Computed values

formula; space group; case; functional; remark; result
cubic Al; Fm-3m; cleavage fracture on a (111) plane decorated with Cu_Al substitutional defects, Γ_Cu = 3.63 nm⁻² (1 per 4 primitive 2D cells), cell charge q = 0, cleaved between atomic planes spaced by 2.30 Å; DFT-r2SCAN; -; "energy per unit area to pull the two half-crystals rigidly apart by 0.25 Å 0.166 J m⁻²; energy per unit area to pull the two half-crystals rigidly apart by 0.45 Å 0.434 J m⁻²; energy per unit area to pull the two half-crystals rigidly apart by 0.5 Å 0.506 J m⁻²; energy per unit area to pull the two half-crystals rigidly apart by 0.65 Å 0.721 J m⁻²; energy per unit area to pull the two half-crystals rigidly apart by 0.9 Å 1.036 J m⁻²; energy per unit area to pull the two half-crystals rigidly apart by 1.4 Å 1.463 J m⁻²"
cubic Ir; Fm-3m; decohesion between adjacent (310) planes, interlayer spacing 0.61 Å at the cleavage plane; DFT-r2SCAN; -; "energy per unit area to pull the two half-crystals rigidly apart by 1.05 Å 3.735 J m⁻²; energy per unit area to pull the two half-crystals rigidly apart by 1.4 Å 4.785 J m⁻²; energy per unit area to pull the two half-crystals rigidly apart by 1.9 Å 5.844 J m⁻²; energy per unit area to pull the two half-crystals rigidly apart by 2.6 Å 6.624 J m⁻²; energy per unit area to pull the two half-crystals rigidly apart by 3.6 Å 7.009 J m⁻²; decohesion energy for complete rigid separation 7.119 J m⁻²"
hexagonal Si3N4; P63/m; decohesion between adjacent (10-11) planes, β-Si3N4-type structure, cut between atomic planes 0.26 Å apart, with N outermost on both sides; DFT-r2SCAN; -; "energy per unit area to pull the two half-crystals rigidly apart by 0.15 Å 0.334 J m⁻²; energy per unit area to pull the two half-crystals rigidly apart by 0.3 Å 1.084 J m⁻²; energy per unit area to pull the two half-crystals rigidly apart by 0.45 Å 1.995 J m⁻²; energy per unit area to pull the two half-crystals rigidly apart by 0.6 Å 2.929 J m⁻²; energy per unit area to pull the two half-crystals rigidly apart by 0.8 Å 4.088 J m⁻²; energy per unit area to pull the two half-crystals rigidly apart by 1.05 Å 5.304 J m⁻²"
cubic RuAl; Pm-3m; decohesion between adjacent (110) planes, ruthenium and aluminum in the top layer of each fracture surface, split between planes spaced 2.11 Å apart; DFT-r2SCAN; r2SCAN probably overstates the clean faces' magnetism; "energy per unit area to pull the two half-crystals rigidly apart by 0.15 Å 0.156 J m⁻²; energy per unit area to pull the two half-crystals rigidly apart by 0.3 Å 0.533 J m⁻²; energy per unit area to pull the two half-crystals rigidly apart by 0.45 Å 1.023 J m⁻²; energy per unit area to pull the two half-crystals rigidly apart by 0.55 Å 1.374 J m⁻²; energy per unit area to pull the two half-crystals rigidly apart by 0.6 Å 1.550 J m⁻²; energy per unit area to pull the two half-crystals rigidly apart by 0.8 Å 2.212 J m⁻²"
Si; Fd-3m; cleavage on the (210) plane, cut between atomic planes 0.61 Å apart; DFT-r2SCAN; -; "energy per unit area to pull the two half-crystals rigidly apart by 1.4 Å 3.346 J m⁻²; energy per unit area to pull the two half-crystals rigidly apart by 1.9 Å 4.021 J m⁻²; energy per unit area to pull the two half-crystals rigidly apart by 2.6 Å 4.303 J m⁻²; energy per unit area to pull the two half-crystals rigidly apart by 3.6 Å 4.466 J m⁻²; decohesion energy for complete rigid separation 4.499 J m⁻²"
hexagonal Co; P63/mmc; cleavage fracture on a (0001) plane decorated with Al_Co substitutional defects, Γ_Al = 4.78 nm⁻² (1 per 4 primitive 2D cells), cell charge q = 0, cleaved between atomic planes spaced by 1.98 Å; DFT-PBEsol; -; "energy per unit area to pull the two half-crystals rigidly apart by 0.25 Å 0.407 J m⁻²; energy per unit area to pull the two half-crystals rigidly apart by 0.45 Å 1.036 J m⁻²; energy per unit area to pull the two half-crystals rigidly apart by 0.54 Å 1.345 J m⁻²; energy per unit area to pull the two half-crystals rigidly apart by 0.65 Å 1.720 J m⁻²; energy per unit area to pull the two half-crystals rigidly apart by 0.9 Å 2.510 J m⁻²; energy per unit area to pull the two half-crystals rigidly apart by 1.4 Å 3.646 J m⁻²"
cubic NiAl; Pm-3m; decohesion between adjacent (310) planes, nickel and aluminum in the top layer of each fracture surface, split between planes spaced 0.90 Å apart; DFT-r2SCAN; r2SCAN probably overstates the clean faces' magnetism; "energy per unit area to pull the two half-crystals rigidly apart by 1.05 Å 2.407 J m⁻²; energy per unit area to pull the two half-crystals rigidly apart by 1.4 Å 3.199 J m⁻²; energy per unit area to pull the two half-crystals rigidly apart by 1.9 Å 3.992 J m⁻²; energy per unit area to pull the two half-crystals rigidly apart by 2.6 Å 4.576 J m⁻²; energy per unit area to pull the two half-crystals rigidly apart by 3.6 Å 4.885 J m⁻²; decohesion energy for complete rigid separation 4.988 J m⁻²"
ZnS; F-43m; cleavage on the (111) plane, cut between atomic planes 2.34 Å apart, with Zn outermost on one side and S on the other; DFT-r2SCAN; may depend on the slab's thickness; decohesion energy for complete rigid separation 3.253 J m⁻²
Rh; Fm-3m; cleavage on the (110) plane, cut between atomic planes 1.34 Å apart; DFT-r2SCAN; r2SCAN probably overstates the clean faces' magnetism; "energy per unit area to pull the two half-crystals rigidly apart by 0.15 Å 0.160 J m⁻²; energy per unit area to pull the two half-crystals rigidly apart by 0.3 Å 0.535 J m⁻²; energy per unit area to pull the two half-crystals rigidly apart by 0.45 Å 1.010 J m⁻²; energy per unit area to pull the two half-crystals rigidly apart by 0.55 Å 1.345 J m⁻²; energy per unit area to pull the two half-crystals rigidly apart by 0.6 Å 1.514 J m⁻²; energy per unit area to pull the two half-crystals rigidly apart by 0.8 Å 2.169 J m⁻²"
cubic PtAl2; Fm-3m; decohesion between adjacent (111) planes, CaF2 prototype, two Al-terminated surfaces, initial interplanar distance 1.70 Å at the cleavage plane; DFT-r2SCAN; -; "energy per unit area to pull the two half-crystals rigidly apart by 1.05 Å 1.591 J m⁻²; energy per unit area to pull the two half-crystals rigidly apart by 1.4 Å 2.003 J m⁻²; energy per unit area to pull the two half-crystals rigidly apart by 1.9 Å 2.381 J m⁻²; energy per unit area to pull the two half-crystals rigidly apart by 2.6 Å 2.642 J m⁻²; energy per unit area to pull the two half-crystals rigidly apart by 3.6 Å 2.768 J m⁻²; decohesion energy for complete rigid separation 2.803 J m⁻²"
hexagonal SiC; P63mc; decohesion between adjacent (10-11) planes, Si/C-terminated surface pair of 4H, formed by parting adjacent atomic layers originally 0.48 Å apart; DFT-r2SCAN; -; "energy per unit area to pull the two half-crystals rigidly apart by 0.15 Å 0.286 J m⁻²; energy per unit area to pull the two half-crystals rigidly apart by 0.3 Å 0.964 J m⁻²; energy per unit area to pull the two half-crystals rigidly apart by 0.45 Å 1.844 J m⁻²; energy per unit area to pull the two half-crystals rigidly apart by 0.6 Å 2.807 J m⁻²; energy per unit area to pull the two half-crystals rigidly apart by 0.8 Å 4.092 J m⁻²; energy per unit area to pull the two half-crystals rigidly apart by 1.05 Å 5.532 J m⁻²"
tetragonal In; I4/mmm; decohesion between adjacent (100) planes, body-centred tetragonal structure, cut between atomic planes 1.61 Å apart; DFT-r2SCAN; in r2SCAN the structure is unstable, or nearly so, even before it's strained; "energy per unit area to pull the two half-crystals rigidly apart by 1.05 Å 0.339 J m⁻²; energy per unit area to pull the two half-crystals rigidly apart by 1.4 Å 0.454 J m⁻²; energy per unit area to pull the two half-crystals rigidly apart by 1.9 Å 0.582 J m⁻²; energy per unit area to pull the two half-crystals rigidly apart by 2.6 Å 0.696 J m⁻²; energy per unit area to pull the two half-crystals rigidly apart by 3.6 Å 0.766 J m⁻²; decohesion energy for complete rigid separation 0.795 J m⁻²"